{"formula": "lutetium nickel silicide (Lu2Ni3Si5)", "sg": "Ibam, No. 72", "case": "r2SCAN structure, axes c < a < b", "xc": "r²SCAN + Boltzmann transport with a constant mean free path", "remark": "this method missed its lab check", "ordinary weak-field Hall coefficient at 295 K (negative if electron-like) (field along a) [×10⁻¹⁰ m³/C]": 6.87, "ordinary weak-field Hall coefficient at 295 K (negative if electron-like) (field along b) [×10⁻¹⁰ m³/C]": 8.13, "ordinary weak-field Hall coefficient at 295 K (negative if electron-like) (field along c) [×10⁻¹⁰ m³/C]": 9.76, "ordinary weak-field Hall coefficient at 295 K (negative if electron-like) (averaged over directions) [×10⁻¹⁰ m³/C]": 8.25}
{"formula": "adsorbed CH3CH(CH3)CH3 on Ru(0001)", "xc": "detailed balance with unit sticking on optB88-vdW//rev-vdW-DF2", "remark": "the same calculation in rev-vdW-DF2 missed its lab check on binding energies", "log10 of the desorption rate constant in s⁻¹ (200 °C)": 8.9, "log10 of the desorption rate constant in s⁻¹ (300 °C)": 10.0, "log10 of the desorption rate constant in s⁻¹ (400 °C)": 10.7}
{"formula": "amorphous SiO2 surface bearing 4.1 OH groups per nm²", "case": "H2O adsorbed on a full inhibitor layer of acetic acid (bound by AcOH + OH* → C2H3O2* + H2O; 3.4 per nm²), 1.45 nm² cell", "xc": "rev-vdW-DF2//r²SCAN+rVV10", "remark": "r2SCAN+rVV10 missed its lab check on layers' densities and losses; one patch of a glass that a learned potential made; the slab has a lower form", "molecular adsorption energy (negative if bound) [eV]": -0.56}
{"formula": "amorphous In-Ga mixed oxide with a molar In-to-Ga ratio of 3:1", "case": "In atom (with a share of the trapped electrons; neighbours O at 2.15, 2.15, 2.16, 2.30 and 2.44 Å; nearest metal In at 3.12 Å; 4.74 Å from the defect) at interstitial H (charge -1; as a hydroxyl; nearest metals In at 2.6 Å, In at 2.6 Å, In at 3.2 Å, Ga at 3.2 Å and In at 3.3 Å)", "xc": "r²SCAN ΔSCF", "remark": "not checked against measurements; a learned potential made the glass; it may ionize in a larger cell; metals trap two of the electrons, and in HSE06 such forms are almost never as stable as charge +1; without the cell's charged background, about 0.2 eV higher per unit of positive charge", "core-level In 3d binding-energy shift (relative to its element's mean in the defect-free film) [eV]": -0.41}
{"formula": "clean TiN(100)", "case": "C atom (in C5H9O2; bonded to 4 C) of reacted tBuCOOH (split into C5H9O2 (on Ti) and H (on Ti)), coverage 0.86 per nm²", "xc": "RPBE ΔSCF on r²SCAN+rVV10 geometries", "remark": "its lab check passed, but had no case like this; other products may be lower; the hole is probably overscreened in this small cell; a charge-transfer final state, so the main line may lie higher", "core-level C 1s binding energy (from the Fermi level, calibrated to one measured line) [eV]": 286.25}
{"formula": "subsurface Cl interstitial at the Al-terminated RuAl(100) surface", "case": "1.4 Cl atoms/nm², most stable site up to 2.15 Å deep", "xc": "rev-vdW-DF2", "remark": "a host atom moved far off its site", "height of Cl above the clean surface's top atoms [Å]": -1.94, "distance from Cl to the nearest Ru [Å]": 2.20, "distance from Cl to the nearest Al [Å]": 2.29, "Bader charge of Cl [e]": -0.93}
{"formula": "w-Zn0.67Mg0.33O with Na at 4.17% of the metal sites and charge-balancing vacancies at 2.08% of the O sites", "case": "stress-free, one quasi-random Zn30Mg16Na2O47 cell, uniform polarization reversal through the layered hexagonal structure", "xc": "DFT-LDA", "remark": "not checked against measurements", "switching barrier [meV per formula unit]": 43.9, "energy of the reversed state relative to the start, with the dopants left in place [meV per formula unit]": 4.7, "spontaneous polarization (half the charge switched along c) [μC/cm²]": 79.3}
{"formula": "the gas-phase reaction Sb(NHtBu)3 → Sb(NH2)(NHtBu)2 + Me2C=CH2", "xc": "PBE0-D3(BJ)", "remark": "not checked against measurements", "reaction enthalpy at 298 K [kJ/mol]": 66.8, "reaction entropy at 298 K and 1 bar [J/(mol K)]": 193}
{"formula": "an isolated pair of neutral F and Y atoms", "case": "lowest electronic state found, head-on collision, by centre-of-mass energy", "xc": "scalar-relativistic CCSD(T)", "remark": "not checked against measurements", "distance of closest approach (at 1000 eV) [Å]": 0.4469, "distance of closest approach (at 3000 eV) [Å]": 0.2918}
{"formula": "pristine W(110)", "case": "reaction HfCl4 → HfCl3* + Cl* at a full inhibitor layer of iodoethane (bound by EtI → C2H4* + I* + ½ H2; 2.7 per nm²), less one molecule per cell,, 1.48 nm² cell", "xc": "r²SCAN+rVV10", "remark": "not checked against measurements; a lower path may exist; from a constrained structure, not a true saddle; the inhibitors move aside, over an unknown barrier; the reference layer relaxed to a lower form; the top may be a constrained point on the way into the layer", "transition-state energy (relative to the separated reactants) [eV]": -0.69, "shift of the transition-state energy by the inhibitor (inhibited less uninhibited surface, each at its best site) [eV]": 2.33}
{"formula": "amorphous In-Zn mixed oxide with a molar In-to-Zn ratio of 1:3", "case": "O atom (neighbours Zn at 1.93 Å (which has 4 O), Zn at 2.03 Å (4 O), Zn at 2.11 Å (4 O), In at 2.15 Å (5 O); 2.37 Å from the defect) at an O vacancy holding one H (charge -1; as H on metal; the missing O was bonded to 1 In and 3 Zn; nearest metals Zn at 1.5 Å, Zn at 2.0 Å, Zn at 2.1 Å, In at 2.1 Å and In at 3.5 Å)", "xc": "HSE06 ΔSCF on r²SCAN geometries", "remark": "not checked against measurements; a learned potential made the glass; it may ionize in a larger cell; metals trap two of the electrons, and in HSE06 such forms are almost never as stable as charge +1; without the cell's charged background, about 0.2 eV higher per unit of positive charge", "core-level O 1s binding-energy shift (relative to its element's mean in the defect-free film) [eV]": -0.32}
{"formula": "InAl7N8", "sg": "Cm", "case": "Ir on Al's site, an ordered alloy, on the 4b site with 4 N neighbours at a mean 1.90 Å", "xc": "r2SCAN meta-GGA", "distance from the Ir atom to its nearest neighbour, N (charge +2) [Å]": 1.94, "displacement of the Ir atom from the lattice site (charge +2) [Å]": 0.14, "distance from the Ir atom to its nearest neighbour, N (charge +1) [Å]": 2.00, "displacement of the Ir atom from the lattice site (charge +1) [Å]": 0.10, "distance from the Ir atom to its nearest neighbour, N (charge 0) [Å]": 2.04, "displacement of the Ir atom from the lattice site (charge 0) [Å]": 0.07}
{"formula": "amorphous InGaZnO_x (In/Ga/Zn molar ratio 4/1/1)", "case": "O atom (neighbours Ga at 1.86 Å (which has 4 O), In at 2.10 Å (5 O), In at 2.20 Å (6 O); 2.3 Å from the defect) at interstitial H (charge 0; as H on metal; nearest metals In at 2.2 Å, In at 2.6 Å, Ga at 2.6 Å, In at 2.7 Å and In at 3.0 Å)", "xc": "LAK on r²SCAN geometries", "remark": "a learned potential made the glass; the structure isn't a minimum in HSE06; this form is never the stable one in HSE06", "net s spin on the atom (in its PAW sphere) [electrons]": 0.003, "net p spin on the atom (in its PAW sphere) [electrons]": 0.065}
{"formula": "a C dangling bond (backed by three Si) near the interface of SiO2 on the polar faces of 4H-SiC (model 4)", "case": "0.9 Å into the 4H-SiC from interface 2, the C face, (000-1), of 4H-SiC against SiO2", "xc": "HSE06 hybrid DFT", "remark": "one site in one model", "net spin moment (charge state -1) [μB]": 0.00, "length of the C atom's shortest bond, to Si (charge state -1) [Å]": 1.8, "intrinsic atomic orbital (IAO) charge of the C atom (charge state -1) [e]": -1.20}
{"formula": "O atom transfer from adsorbed CH3C(O)CHC(C)O to the Si-terminated CoSi2(111) surface, leaving CH3C(O)CHCC*", "xc": "harmonic transition-state theory on optB88-vdW//rev-vdW-DF2", "remark": "the same calculation in rev-vdW-DF2 missed its lab check on barriers; the surface itself rearranges", "log10 of the forward rate constant in s⁻¹ (200 °C)": 4.6, "log10 of the forward rate constant in s⁻¹ (300 °C)": 6.1, "log10 of the forward rate constant in s⁻¹ (400 °C)": 7.1, "log10 of the backward rate constant in s⁻¹ (300 °C, per site at unit coverages)": 7.8}
{"formula": "the gas-phase ion-pair formation e⁻ + Ta(NtBu)F2 → TaF2⁻ + NtBu⁺ (rearranged) + e⁻", "xc": "ωB97M-V//ωB97X-D3(BJ)", "remark": "not checked against measurements; a ground state's spin is unsure", "thermochemical threshold energy at 0 K [eV]": 10.42}
{"formula": "unimolecular decomposition of LaCl3(AsH3)(g) to LaCl2(AsH3)(g) and Cl(g)", "xc": "PBE0-D3(BJ)//ωB97X-D3(BJ)", "remark": "not checked against measurements", "bond dissociation energy at 0 K [eV]": 5.41}
{"formula": "H2SO4-aided aqueous reaction of water with the SiO2 model cluster SiF3-OSiH3 that breaks the Si–O bond", "case": "3 further explicit waters, etchant at 1 mol/L, its parts already together, associative path", "xc": "PBE0-D3(BJ)/SMD//B3LYP-D4", "remark": "this method missed its lab check", "Gibbs energy of the product complex relative to the separated reactants (25 °C) [kJ/mol]": 37.1}
{"formula": "one Ru atom on free-standing monolayer h-BN with a single B vacancy, at 2% biaxial tension", "xc": "r²SCAN+rVV10", "remark": "this method missed its lab check", "binding energy (at its deepest site, against the free atom, positive if bound) [eV]": 8.80, "energy relative to the free atom (at the transition state for passing through) [eV]": -7.22, "energy relative to bulk Ru (at its deepest site) [eV]": -2.13, "energy relative to bulk Ru (at the transition state for passing through) [eV]": -0.55, "energy relative to an adatom on the pristine sheet (at its deepest site) [eV]": -7.72, "energy relative to an adatom on the pristine sheet (at the transition state for passing through) [eV]": -6.15}
{"formula": "SiH3(NiPr2) adsorbed on Si(111)-(1×1)-H with monolayer H termination of the top Si atoms", "case": "coverage 0.87 per nm², intact", "xc": "r²SCAN+rVV10", "deformation energy of the surface [eV]": 0.01, "deformation energy of the adsorbate [eV]": 0.01, "interaction energy of the deformed adsorbate and surface [eV]": -0.41, "nonlocal dispersion term of the adsorption energy [eV]": -0.34}
{"formula": "added Ga atom in a-W2N", "case": "relaxed from the largest voids, mean over sites", "xc": "RPBE on r²SCAN geometries", "remark": "the same calculation in r2SCAN missed its lab check; a learned potential made the glass; some hops end in hardly any well; the glass settled further at some sites; single hops understate the barrier to diffusion", "barrier of the easiest single hop [eV]": 0.93, "solution energy at the easiest hop's saddle (against bulk Ga) [eV]": 1.41}
{"formula": "zirconium silicide (ZrSi2)", "sg": "Cmcm, No. 63", "case": "H substituting for Si in an off-center position, the 4c Si site whose nearest neighbor is Si at 2.60 Å", "xc": "r2SCAN meta-GGA", "remark": "not checked against measurements", "formation energy relative to that of H's most stable site (extreme Zr-rich limit, where a native defect costs no energy) [eV]": 0.54, "formation energy relative to that of H's most stable site (extreme Si-rich limit, where a native defect costs no energy) [eV]": 1.65, "formation energy relative to that of H's most stable site (chemical potentials midway between their two extremes) [eV]": 0.54}
{"formula": "gas-phase reaction CH3CCCCH → CH2CCCCH + H", "xc": "a collision-limit estimate on r²SCAN-D4//PBE0-D3(BJ) with Lindemann falloff", "remark": "not checked against measurements", "log10 of an upper bound on the rate constant in s⁻¹ (300 °C, in 100 Pa of N2)": -13.2}
{"formula": "S substituting for Si at the (112)[1-10] symmetric tilt grain boundary in C11b MoSi2", "case": "one solute atom per 0.82 nm²", "xc": "RPBE", "remark": "not checked against measurements", "Rice-Wang change in the work of separation per solute atom (negative if embrittling) (solute at its most stable site on either fracture surface) [eV]": -1.95}
{"formula": "ZrO2:Sr (Pca2₁, Sr on 6.25% of cation sites, 3.12% of O sites vacant for charge balance), dopants filling adjacent (010) cation planes in turn", "case": "stress-free, Zr30Sr2O62 cell, single domain, axis 1 the long one and 3 along the polarization as counted from fluorite", "xc": "DFT-LDA", "remark": "not checked against measurements", "elastic constant C44 [GPa]": 81, "elastic constant C55 [GPa]": 73, "elastic constant C66 [GPa]": 103}
{"formula": "capture of a free electron by vapor-phase Hf(OH)3 with dissociation to Hf(OH)2⁻ + OH", "xc": "CCSD(T)//ωB97X-D3(BJ)", "remark": "not checked against measurements", "thermochemical threshold energy at 0 K [eV]": 5.19}
{"formula": "InGaZnO4 in a low-density amorphous state at 5.53 g/cm³", "case": "O atom (neighbours In at 2.15 Å (which has 6 O), In at 2.18 Å (5 O), In at 2.21 Å (5 O), In at 2.26 Å (5 O), Zn at 2.47 Å (4 O); 2.55 Å from the defect) at interstitial H (charge -1; as H on metal; nearest metals Zn at 1.7 Å, In at 1.9 Å, Zn at 2.9 Å, In at 2.9 Å and In at 3.4 Å)", "xc": "r²SCAN ΔSCF", "remark": "not checked against measurements; a learned potential made the glass; usually not the lowest form at this charge; without the cell's charged background, about 0.2 eV higher per unit of positive charge", "core-level O 1s binding-energy shift (relative to its element's mean in the defect-free film) [eV]": -1.10}
{"formula": "gas-phase DEA reaction CF3CH=CHF + e⁻ → CF3CCHF + H⁻", "case": "parent molecule: (E)-1,3,3,3-tetrafluoropropene", "xc": "CCSD(T)//ωB97X-D3(BJ)", "remark": "not checked against measurements", "thermochemical threshold energy at 0 K [eV]": 4.28}
{"formula": "hydrogenated amorphous silicon carbon nitride (SiCN:H) with 39 at.% H (model composition Si36N22C28H54)", "case": "reaction Si-N + HBr → Si-Br + H-N of one molecule with one Si-N bond, at one 1.77 Å bond picked for a low transition state, with the attacked Si bonded to 1 H, 1 N and 2 C, and the leaving N to 1 H and 2 Si at angles of 114° and 121° to the bond", "xc": "PBE0-D3(BJ) on r²SCAN+rVV10 geometries", "remark": "barely checked against measurements; the glass is a bond-switching model; probably about 0.2 eV too low, to judge by coupled cluster on molecules; the highest of 2 saddles", "transition-state energy (relative to the free gas and the empty glass) [eV]": -0.15, "activation barrier (from the molecule's lowest state beside the bond) [eV]": 0.32}
{"formula": "reaction Al(CH3)2(Cp)* → Al(CH3)2* + (Cp)* on Al/Co-terminated CoAl(110)", "xc": "r²SCAN+rVV10//rev-vdW-DF2", "remark": "this method puts whole depositions too far uphill; the slab's lower magnetic state isn't used", "reaction energy (each species adsorbed separately) [eV]": -0.37}
{"formula": "hexagonal SiC (4H, P6₃mc) with 1.0×10²¹ As atoms/cm³ occupying 2.08% of the C positions", "case": "periodic array of neutral dopants, site beside 4 Si (hexagonal), at the undoped r2SCAN lattice, site symmetry 3m, no spin-orbit coupling", "xc": "r2SCAN meta-GGA", "remark": "not checked against measurements", "theoretical band gap of the undoped host [eV]": 2.605}
{"formula": "WZ AlN(0001) between B-terminated TiB2(0001) plates with no voltage across them", "case": "8 cation planes thick, AlB2-type TiB2 strained to fit the film, abrupt single-domain model, at the interface that the polarization points toward", "xc": "r²SCAN+rVV10", "remark": "not checked against measurements", "distance from the film's outermost cations to the electrode's first plane [Å]": 2.22, "buckling of the electrode's first plane [Å]": 0.01, "Bader charge of the nearer half of the electrode [e/nm²]": -6.55, "mean Bader charge of the film's outermost N [e]": -2.39, "greatest height of the film's N beyond its outermost cations [Å]": -0.62}